First-principles data

When the (110) surface of RuPtNi3Al5 in P4mm (6.3 Å film) is calculated with DFT (r2SCAN), the mean distance to the nearest neighbour is 2.478 Å, the distance between the film's outermost nuclei is 4.446 Å and the shortest distance between two atoms is 2.359 Å.
When a neutral vacant gold site (site 3 of 4) in Al₃Au₈La₃ in P1̄, No. 2 (periodic cell with 28 atoms) is calculated with DFT (r2SCAN) (remark: doubtful: the result may have an error that comes from the set-up or the analysis), the mean outward shift of the defect site's first shell of neighbours is -0.015 Å.
When Mg₂SrBa₃S₄Br₄ in Amm2, No. 38 is calculated with DFT (PBEsol), the mean electron mass is 0.70 m_e.
We ran PET-OMat-S (machine-learned potential) on a (101)-oriented Ag₄Au₅Ge surface in P4/mmm, No. 123 (d_slab = 11.4 Å) and found that its surface energy is 0.8 J/m2.
We ran HSEsol on a (110)-oriented Pt₂YCa surface in Fm3̄m, No. 225 (d_slab = 7.3 Å) and found that its computed band gap is 0.0 eV.
When the (10-10) surface of NiCu2 in P-3m1 (10.8 Å film) is calculated with DFT-LDA (remark: doubtful: it includes the strain energy of another functional's geometry), the surface energy is 2.3 J/m2.
We ran DFT (r2SCAN) on an iridium atom occupying an yttrium lattice site in YB₆ in Pm3̄m, No. 221 (1-in-4 replacement) and found that its substitution energy is 5.3 eV.
When a sheet of HfZrS4 in C2/m (1 layer) is calculated with MACE-MPA-0+D3(BJ) (machine-learned potential), the cleavage energy is 0.4 J/m2.
We ran DFT (PBEsol) on a (112̄0)-oriented Li₂RbSbBr₆ surface in R3̄, No. 148 (d_slab = 10.3 Å) and found that its surface energy is 0.2 J/m2.
We ran hybrid DFT (HSE06) on Au substituting for Ag in Ag2HgSnS2Se2 in C2 (25% Au) and found that its computed widest gap near the Fermi level is 1.176 eV and its computed gap between filled and empty levels is 1.176 eV.
We ran hybrid DFT (HSE06) on a neutral vacant silicon site (5-fold site) in ZnCu₄Sr₂Si₃ in P4̄m2, No. 115 (periodic cell with 30 atoms) and found that its density of states within about 0.4 eV of the Fermi level is 0.328 states/eV per atom.
When a gold atom occupying a platinum lattice site in a sheet of PdPtTe₃S (1-in-4 replacement) is calculated with DFT (r2SCAN) (remark: doubtful: it includes the strain energy of another functional's geometry), the substitution energy is 1.4 eV.
When a neutral N vacancy in rock-salt ScN in Fm-3m (32-atom cell) is calculated with DFT (r2SCAN), the density of states within about 0.4 eV of the Fermi level is 0.104 states/eV per atom.
When a thin film exposing the (101̄1) face of Ga₈Pd₆Mg (about 12 Å thick, orientation given in the ordered crystal's axes, with tin in place of the outermost gallium) is calculated with mBEEF, the work function is 4.7 eV.
We ran vdW-DF-C09 on Y substituting for Ag in L12 Pt3Ag in Pm-3m (25% Y) and found that its density of states within about 0.4 eV of the Fermi level is 0.858 states/eV per atom.
We ran DFT (r2SCAN) on a (110)-oriented Ru₃VSi₂ surface in P4/mmm, No. 123 (d_slab = 8.2 Å) and found that its density of states within about 0.2 eV of the Fermi level is 0.432 states/eV per atom and its spin polarisation near the Fermi level is 29.34 %.
When V2Fe3Al in P4/mmm is calculated with PET-OMat-S (machine-learned potential), the energy of formation is -0.3 eV/atom.
When a tin atom occupying an antimony lattice site in CdCaK₂Sb₂ in P4̄m2, No. 115 (1-in-8 replacement) is calculated with B3PW91, the net spin moment of the cell is 1 μB and the largest spin moment on one atom is 0.305 μB.
We ran hybrid DFT (HSE06) on the (010) surface of Sr3MgIn in Cmcm (11.0 Å film) and found that its computed band gap is 0.0 eV.
We ran DFT (r2SCAN) on a (001)-oriented Mn₄Cr₃ surface in I4/mmm, No. 139 (d_slab = 9.7 Å) and found that its mean distance to the nearest neighbour is 2.322 Å, its distance between the film's outermost nuclei is 8.067 Å and its shortest distance between two atoms is 2.272 Å.
We ran r²SCAN+D3(BJ) on a neutral vacant platinum site (site 1 of 2) in Pt₄TiSe₁₀ in P3̄m1, No. 164 (periodic cell with 45 atoms) and found that its density of states within about 0.4 eV of the Fermi level is 0.344 states/eV per atom.
When KInBr3 in R3 is calculated with hybrid DFT (HSE06), the density is 3.478 g/cm³, the mean distance to the nearest neighbour is 2.874 Å, the lattice constant a is 7.974 Å, the lattice constant c is 20.47 Å and the mean distance from Br to its 4 nearest neighbours is 3.183 Å.
When Nb₂BaO₆ in Pbam, No. 55 is calculated with hybrid DFT (HSE06), the energy of formation is -3.0 eV/atom.
When a thin film exposing the (110) face of ordered GaP₀.₅As₀.₅ (t ≈ 10 Å, outermost As atoms replaced with N) is calculated with hybrid DFT (HSE06) (remark: doubtful: the cells may differ in a second way, such as a distortion that only some of them made, so their differences needn't come from the stated change), the ionization energy is 4.9 eV.
When a sodium atom occupying a lithium lattice site (site 2 of 2) in wurtz-kesterite SnCoLi₂S₄ (1-in-8 replacement) is calculated with DFT (PBEsol), the net spin moment of the cell is 12 μB and the largest spin moment on one atom is 2.136 μB.
When a sheet of BiSeBr in P3m1 (4 layers) is calculated with rVV10, the cleavage energy is 0.4 J/m2.
When a nitrogen atom occupying an oxygen lattice site (site 1 of 3) in La₂Si₂O₇ in C2/m, No. 12 (1-in-21 replacement) is calculated with DFT (PBEsol), the net spin moment of the cell is 1 μB and the largest spin moment on one atom is 0.561 μB.
We ran BEEF-vdW on a neutral Y vacancy in La2YO3 in P-3m1 (24-atom cell) and found that its density of states within about 0.4 eV of the Fermi level is 0.410 states/eV per atom.
We ran DFT (PBEsol) on a neutral Mg-on-Y antisite in SrMg9Y2 in R-3m (48-atom cell) and found that its density of states within about 0.4 eV of the Fermi level is 0.784 states/eV per atom.
When Ag₅Pd₃ in Cmmm, No. 65 is calculated with DFT (r2SCAN), the density of states within about 0.4 eV of the Fermi level is 0.349 states/eV per atom.
When Hg substituting for Al in HfNb2Al2 in P4/mbm (1 in 12) is calculated with PET-MAD-S 1.6 (machine-learned potential), the substitution energy is 1.5 eV.
When a scandium atom occupying a lutetium lattice site in Ir₃LuB₂ in P6/mmm, No. 191 (1-in-6 replacement) is calculated with PET-OMAD-S (machine-learned potential), the substitution energy is 0.0 eV.